Computed values

With r²SCAN, we obtain for HfTiIr$_{6}$ (P4/mmm) a stiffness coefficient c$_{11}$ of 572 GPa, a stiffness coefficient c$_{12}$ of 119 GPa, a stiffness coefficient c$_{13}$ of 235 GPa, a stiffness coefficient c$_{33}$ of 464 GPa, a stiffness coefficient c$_{44}$ of 234 GPa and a stiffness coefficient c$_{66}$ of 116 GPa.
Calculations on Mg$_{2}$Pd$_{3}$Bi$_{2}$ (R3m) with r²SCAN yield an Im ε$_{inter}$ at ħω = 3 eV of 14 and an Im ε$_{inter}$ at ħω = 5 eV of 6.4.
With r2SCAN with spin–orbit coupling, we obtain for calcium metaniobate (P$\bar{3}$1m) a valence-band spin-splitting energy of 0.00 meV, a linear-in-k valence-band spin-splitting parameter of 0.00 eV Å, a conduction-band spin splitting of 0.00 meV and a spin-splitting parameter α of the conduction band of 0.00 eV Å.
Calculations on Ca$_{5}$Si$_{3}$F (I4/mcm) with r²SCAN yield an electron occupation of the 3p subshell per silicon atom of 4.1, a centroid of the occupied Si 3p PDOS (E$_{F}$ = 0) of -1.42 eV, an electron occupation of the 2p subshell per fluorine atom of 5.8 and a centroid of the occupied F 2p PDOS (E$_{F}$ = 0) of -7.32 eV.
Calculations on Nb$_{2}$NiRuSn$_{2}$ (I$\bar{4}$2d) with r²SCAN yield an electron occupation of the 4d subshell per niobium atom of 4.2, an occupied Nb 4d band centre relative to the VBM of -2.13 eV, an electron occupation of the 3d subshell per nickel atom of 8.8, an occupied Ni 3d band centre relative to the VBM of -2.46 eV, an electron occupation of the 4d subshell per ruthenium atom of 7.4 and an occupied Ru 4d band centre relative to the VBM of -2.44 eV.
With r²SCAN, we obtain for Ca$_{2}$Rh$_{5}$AlP$_{2}$ (P4/mbm) a CIELAB lightness L* of 77, an a* coordinate in CIELAB color space of -4, a yellowness (b*) of 5 and a chroma C* of 6.
Calculations on RbNa$_{2}$LiCl$_{4}$ (Cmcm) with r2SCAN+rVV10 yield a c-axis hole effective mass of 2.0 m_0, a hole eff. mass (a direction) of 7.2 m_0 and a hole mass along the b-axis of 7.5 m_0.
Calculations on YAgGe2 (P4/mmm) with r²SCAN yield a ħω_p of 6.12 eV, a root-mean-square Fermi velocity of 8.45 ×10⁵ m/s, a resistivity–mean free path product (ρλ) of 11.8 ×10⁻¹⁶ Ω m², a minimum plasma frequency of 6.02 eV, a maximum plasma frequency of 6.31 eV and a figure of merit ρλ along the optimal transport axis of 10.5 ×10⁻¹⁶ Ω m².
With r²SCAN, we obtain for LiCeNi$_{4}$ (F$\bar{4}$3m) a CIELAB lightness L* of 81, an a* coordinate in CIELAB color space of 1, a yellowness (b*) of 5 and a chroma C* of 5.
With r2SCAN+rVV10, we obtain for Sn$_{3}$Te$_{2}$Se (C2/c) a cell volume per atom of 30.0 Å3/atom.
Calculations on Sc8Ru2Au (Imm2) with r²SCAN yield an Im ε$_{inter}$ at ħω = 3 eV of 16 and an Im ε$_{inter}$ at ħω = 5 eV of 6.4.
Calculations on Cs2PbF5 (Immm) with r²SCAN yield a visible light transmission (VLT) through a 10 nm film of 99 %, a hyperbolic bandwidth of 1.35 eV and a mean imaginary dielectric constant ε₂ due to interband transitions at wavelengths of 800 to 2500 nm of 0.00.
With r²SCAN, we obtain for BaY$_{5}$Zn$_{6}$ (Cmmm) a hyperbolic bandwidth of 0.00 eV and a mean imaginary dielectric constant ε₂ due to interband transitions at wavelengths of 800 to 2500 nm of 26.
Calculations on Y$_{3}$IrPd$_{2}$In$_{3}$ (P$\bar{6}$2m) with r²SCAN yield a mean Bader atomic volume of yttrium of 16.0 Å³, a mean Bader atomic volume of iridium of 25.7 Å³, a mean Bader atomic volume of palladium of 27.4 Å³ and a mean Bader atomic volume of indium of 22.4 Å³.
Calculations on KTl$_{2}$BiI$_{6}$ (R3) with r2SCAN+rVV10 yield an absolute value of eQV_zz/h at the bismuth nucleus of 6.92 MHz and a highest Bi NQR frequency of 1.15 MHz.
Calculations on C$_{14}$H$_{30}$N$_{2}$O$_{14}$ (P$\bar{1}$) with r2SCAN+rVV10 yield a cell volume per atom of 7.8 Å3/atom.
With r2SCAN+rVV10, we obtain for Ba$_{2}$Eu$_{2}$BiAsO (I4mm) a net magnetization of 2.00 μ_B/atom.
Calculations on Sc$_{8}$MnAl$_{2}$ (Immm) with r²SCAN yield a mean Bader charge on scandium atoms of 1.05 e, a mean Bader charge on manganese atoms of -3.20 e and a mean Bader charge on aluminum atoms of -2.62 e.
Calculations on CaY$_{2}$Ge$_{2}$ (P4/mbm) with r²SCAN yield a PDOS(E$_{F}$) of calcium 3d orbitals per eV per atom of Ca of 0.20, a PDOS(E$_{F}$) of yttrium 4d orbitals per eV per atom of Y of 0.45, a PDOS(E$_{F}$) of germanium 4s orbitals per eV per atom of Ge of 0.008 and a PDOS(E$_{F}$) of germanium 4p orbitals per eV per atom of Ge of 0.11.
With r²SCAN, we obtain for ScTa$_{2}$C$_{2}$ (C2/c) a rigidity modulus of 105 GPa, an E of 268 GPa, a Poisson's ratio of 0.28, a crystal density of 10.5 g/cm³, an incompressibility K of 203 GPa and a universal anisotropy index (5G_V/G$_{R}$ + K$_{V}$/K$_{R}$ − 6) of 0.95.
Calculations on C42H30N2O2 (P-1) with HSE yield a theoretical band gap of 2.65 eV.
Calculations on Cu3Si (P63/mmc) with r²SCAN yield a crystal density of 7.29 g/cm³.
Calculations on Rb$_{2}$NpF$_{7}$ (C2/c) with r2SCAN+U yield a formation enthalpy of -3.42 eV/atom.
With r²SCAN, we obtain for ScHf$_{3}$ (Pmm2) a mean imaginary dielectric constant ε₂ due to interband transitions at wavelengths of 800 to 2500 nm of 33.
Calculations on C12H14N2O8S2 (P21/c) with HSE yield a theoretical band gap of 4.69 eV.
With r²SCAN, we obtain for EuGe (Cmcm) a saturation magnetization of 1.60 T and a spin polarization at E$_{F}$ of 82 %.
Calculations on MgPt$_{3}$Cu$_{2}$ (Cmmm) with r²SCAN yield a 400–700 nm absorption cross section per volume of a sphere in water in the small-particle limit of 18 μm²/μm³ and a 700–1350 nm absorption cross section per volume of a sphere in water in the small-particle limit of 4.7 μm²/μm³.
Calculations on K2Au(IO3)5 (Cmc21) with r²SCAN yield an electron effective mass along [100] of 4.2 m_0, an electron effective mass along the b axis of 4.6 m_0 and an electron effective mass along c of 12 m_0.
Calculations on NaYb2OsO6 (Pmn21) with r²SCAN yield an electron effective mass m* of 15.00 m_0.
With r2SCAN shifted to the HSE06 gap with spin–orbit coupling, we obtain for KAuZrTe3 (P21/m) a 589 nm refractive index along an indicatrix axis inclined at 6° to a of 3.29, a refractive index at 589 nm for light polarized along b of 3.42 and a refractive index at 589 nm approximately along c* of 3.97.
Calculations on La$_{3}$CoGaS$_{7}$ (P6$_{3}$) with HSE yield a theoretical band gap of 2.74 eV.
With r²SCAN, we obtain for AgAuZn$_{2}$ (P4/mmm) a CIELAB lightness L* of 88, an a* coordinate in CIELAB color space of 0.00, a yellowness (b*) of 0.00 and a chroma C* of 0.00.